Simulation summary

compound & symmetry & system & observed & theory & remark & calculated direct gap E$_{g}$,dir [eV] \\
\hline
Ga$_{4}$Al$_{2}$P$_{3}$As$_{3}$ & Pm & ε_[100] = +3.6%, uniaxial & - & HSE06@PBE & - & 1.790 \\
Ge$_{2}$SeTe & Pmn2$_{1}$ & - & - & hybrid DFT (HSE06) & - & 1.052 \\
α-Bi$_{2}$SeO$_{5}$ & - & +4.5% (010) biaxial strain & - & DFT (r2SCAN) & - & 3.623 \\
Ga2PAs & Cm & +3% biaxial strain in the (010) plane & GaP0.5As0.5 (alloy, F-43m): smallest direct gap = 2.04 eV (polycrystal, 1e+17 carriers per cm³, 300 K, electroreflectance) & GW (G₀W₀@r2SCAN) & - & 1.541 \\
Sn$_{2}$SiSSe$_{5}$ & P3m1 & - & - & rVV10 & - & 0.267 \\
Ga$_{4}$GeO$_{4}$ & Cmc2$_{1}$ & - & - & hybrid DFT (HSE06) & - & 2.826 \\
Ag2CdSnTe4 & I-42m & -1% uniaxial strain along [001] & - & DFT (r2SCAN) & doubtful: the gap is so narrow that the bands may be crossed or inverted & 0.136 \\
C$_{4}$H$_{15}$B$_{11}$Br$_{6}$Sn & P$\bar{1}$ & - & - & mTASK & - & 5.064 \\
hexagonal-diamond Ge & - & [0001], [1$\bar{1}$00] shear strain component = +3% & - & r2SCANh & - & 0.465 \\
SnAs4Se7 & P-3m1 & +2.4% uniaxial strain along [11-20], other dimensions held & - & B1WC & - & 0.800 \\
Pb4SO3 & P-43m & on the lattice of Ba4SO3 & - & MS-B86bl & - & 0.561 \\
Pb$_{3}$Sc$_{4}$O$_{9}$ & R3 & - & - & DD-r2SCANH & - & 3.685 \\
Lu$_{2}$OS$_{2}$ & P2$_{1}$/c & - & - & DFT (r2SCAN) & - & 3.239 \\
Cs$_{2}$KRbSe$_{6}$ & Cm & fixed Cs$_{2}$KRbTe$_{6}$ cell & - & hybrid DFT (HSE06) & - & 1.966 \\
C$_{16}$F$_{8}$I$_{2}$ & P2$_{1}$/c & pressure: 6 GPa & - & PBEsol+D3 & - & 1.924 \\
RbYIn$_{2}$Br$_{6}$ & R3 & -1.6% (10$\bar{1}$0) biaxial strain & - & hybrid DFT (HSE06) & - & 4.261 \\